Formula; Space group; Functional; Result
CaPt3Si2; C2/m; DFT (r2SCAN); "perceptual lightness L* 80; color coordinate a* 0.00; CIELAB b* 6; CIE 1976 a,b chroma 6"
Tl2InUI6; R3; r²SCAN+U; "DOS effective mass md* of the conduction band 1.7 mₑ; Nc at 300 K 5.4e+19 per cm³; CB1–CB2 separation within the CBM spin channel 0.11 eV; spin splitting between the conduction band edges 0.37 eV; effective hole mass 4.8 mₑ; mdh* 1.8 mₑ"